At the r²SCAN level, an O atom (bonded to 3 In and 1 Ga; 3.25 Å from the defect) at an O vacancy holding one H (charge +1; as H on metal; the missing O was bonded to 4 In; nearest metals In at 2.1 Å, In at 2.2 Å, In at 2.3 Å, In at 3.0 Å and Ga at 3.3 Å) in amorphous indium-gallium oxide (3:1 In:Ga) (remark: such values missed their lab check; a learned potential made the glass) shows a quadrupole coupling C_Q of ¹⁷O of 1.97 MHz and a field-gradient asymmetry η of 0.50.
At the HSE level, Se-site Ge in free-standing InSe single layer (remark: such values missed their lab check) shows a transition level above valence band (0/-1) of 1.75 eV, a transition level below conduction band (0/-1) of 0.52 eV, a transition level relative to the vacuum level (0/-1) of -4.69 eV, a transition level above valence band (-1/-2) of 2.53 eV, a transition level below conduction band (-1/-2) of -0.26 eV and a transition level relative to the vacuum level (-1/-2) of -3.90 eV.
At the r²SCAN + Boltzmann transport with a constant mean free path level, YPdPb in P-62m (r2SCAN structure) (remark: not checked against measurements) shows a transverse orbital magnetoresistance Δρ/ρ (averaged over three axes, with field times mean free path at 100 T nm) of 1.4 %, a transverse orbital magnetoresistance Δρ/ρ (averaged over three axes, with field times mean free path at 1000 T nm) of 43 %, a longitudinal orbital magnetoresistance Δρ/ρ (averaged over three axes, with field times mean free path at 100 T nm) of 0.53 % and a longitudinal orbital magnetoresistance Δρ/ρ (averaged over three axes, with field times mean free path at 1000 T nm) of 16 %.
According to RPBE//rev-vdW-DF2, MoOI2 adsorbed on Mo(111) (remark: the same calculation in rev-vdW-DF2 missed its lab check on binding energies; a bond is so stretched that an adsorbate may be little more than its pieces) has a harmonic free energy of adsorption at 10 Pa (200 °C) of -3.86 eV, a harmonic free energy of adsorption at 10 Pa (300 °C) of -3.55 eV and a harmonic free energy of adsorption at 10 Pa (400 °C) of -3.25 eV.
At the LAK level, O on N's site in a stack of monoclinic HfO2(010) between TiN(001) electrodes with 7.5 more O per nm² (in the electrode's outer plane at interface 1, at a site bonded to 5 Ti, 9.4×10¹³ per cm²) (remark: one site in one model; not checked against measurements) shows a formation energy at the electrode's Fermi level (against O2 molecules and N2 molecules) of -2.95 eV.
According to r²SCAN, La on the Hf site complexed with an O vacancy in monoclinic HfO2 (O site in a shell of 3 Hf, mean radius 2.08 Å, charge states -1 and -2 with net moments of 0 μB and 1 μB respectively) (remark: one charge would lose its carrier to a band; the host also self-traps holes; such energies were too low in their lab check) has a vertical emission energy if radiative (hole capture at charge -2) of 3.89 eV.
According to transition-state theory on rev-vdW-DF2//r²SCAN+rVV10, MoO2Cl2 adsorbed on a full inhibitor layer of HCOOH (bound by HCOOH → CHO2* + ½ H2; 5.6 per nm²), less one molecule per cell, on clean TiN (100) facet (1.78 nm² periodic slab model) (remark: not checked against measurements; with estimated vibrations) has a Arrhenius activation energy of molecular desorption (400 °C) of 1.52 eV, a log10 of the rate constant of molecular desorption in s⁻¹ (250 °C) of 4.4, a log10 of the rate constant of molecular desorption in s⁻¹ (400 °C) of 7.7 and a log10 of the rate constant of molecular desorption in s⁻¹ (550 °C) of 9.8.
At the r²SCAN level, an O atom (bonded to 2 Ga and 1 Zn; 3.84 Å from the defect) at interstitial H (charge +1; as a hydroxyl; nearest metals Ga at 2.5 Å, Zn at 2.7 Å, In at 2.9 Å, Ga at 3.0 Å and In at 3.0 Å) in amorphous InGaZnO4 with a low mass density of 5.24 g cm⁻³ (remark: not checked against measurements; a learned potential made the glass; without the cell's charged background, about 0.2 eV higher per unit of positive charge; with the core hole its sign may differ) shows an initial-state O 1s binding-energy shift (relative to its element's mean in the defect-free film) of 0.40 eV and an initial-state O 1s binding-energy shift (relative to the same atom without the defect) of 0.06 eV.
According to PBE0-D3(BJ)//ωB97X-D3(BJ), F⁻ formation from gaseous BF2Cl by electron-induced ion-pair dissociation, leaving BFCl⁺ (remark: not checked against measurements) has a thermochemical threshold energy at 0 K of 11.79 eV.
According to ωB97M-V//r²SCAN+rVV10, the reaction Br* + H* → HBr(g) (recombinative desorption) at two neighbouring atoms of a step's edge (Si-Br and Si-H) on otherwise hydrogen-covered (000-1) face of 4H-SiC with bilayer steps (2.62 nm² simulation cell) (remark: r2SCAN+rVV10 missed its lab check on barriers; a spin crossing wasn't calculated; a structure isn't fully relaxed; its electronic state is in doubt; the saddle may be that of another motion) has an overall barrier (largest rise from any state to a later one, desorption included) of 4.60 eV.
According to r²SCAN-D4/SMD//B3LYP-D4 with 12 explicit outer waters, the dissociation of [Y(NH3)(H2O)7]³⁺ into [Y(NH3)(OH)(H2O)6]²⁺ and H⁺ in water (remark: the same calculation in ωB97M-V/SMD missed its lab check; the method's mean absolute error on like measurements is 2.6 log units) has a pKa at 25 °C of 3.8.
At the HSE06 (relaxed in HSE06) + transition-state theory with r²SCAN prefactors level, interstitial H in amorphous In-Zn oxide (In:Zn = 1:3) (153-atom sample no. 7) (remark: a learned potential made the glass; the activation energy is too high, to judge by measurements; the highest saddle's energy is only estimated) shows an activation energy of the defect's diffusivity (charge +1, 100 to 400 °C) of 1.31 eV and a log10 of the diffusivity's Arrhenius prefactor in cm²/s (charge +1, 100 to 400 °C) of -0.4.
At the optB88-vdW//r²SCAN+rVV10 level, the reaction O-H* + AsH3 → O-AsH2* + H2 on methylated amorphous SiO2 (a model of SiOCH), with 2.8 Si-CH3 and 1.4 OH per nm² (1.45 nm² cell) (remark: not checked against measurements; one patch of a glass that a learned potential made; the slab may have a lower form) shows a reaction energy (from the separated reactants to the adsorbed products) of 0.06 eV, a reaction energy (from the separated reactants to the separated products) of 0.14 eV and a desorption energy of the gaseous product of 0.08 eV.
At the r²SCAN with HSE06 band edges level, Y on Be's site in wurtzite BeO in P63mc (in the growth that favours it most, with chemical potentials relative to the elements of -0.97 eV for Y and -0.14 eV for Be) (remark: not checked against measurements) shows a formation energy with Fermi level at valence band top (charge +1) of -0.22 eV, a formation energy with Fermi level at valence band top (charge 0) of 7.57 eV, a formation energy with Fermi level at valence band top (charge -1) of 15.98 eV, a formation energy with Fermi level at valence band top (charge -2) of 24.64 eV and a formation energy with Fermi level in mid gap of 4.56 eV.
At the LDA + Kubo-Greenwood on PBEsol geometries level, phosphorus atoms randomly occupying titanium lattice sites in Ti in P6_3/mmc (defect-to-lattice-site ratio 3.1:100, frozen ions, orientationally averaged) (remark: not checked against measurements) shows a residual resistivity of 74.2 μΩ cm and a residual resistivity per defect concentration of 24 μΩ cm per % of sites.
According to PBEsol ΔSCF on r²SCAN+rVV10 geometries, a Cl atom (bonded to Ti; one of 2 alike) of intact adsorbed TiCl4 on Ir(111)-(2×2) with 0.25 ML of O in fcc sites (adsorbed at an areal density of 0.98/nm²) (remark: its lab check passed, but had no case like this) has a core-level Cl 2p3/2 binding energy (from the Fermi level, calibrated to one measured line) of 197.66 eV.